Computed values

Compound; Symmetry; Method; Magnetic moment per atom [μ_B/atom]
(H2SO4)2(N3S4)(HSO4); P1; PBE+D3; 0.00
MnReO4; C2/m; r²SCAN+U; 0.00
CrHfF6; I4/mmm; r²SCAN+U; 0.00
BaAg2Sb4; Fddd; r2SCAN; 0.00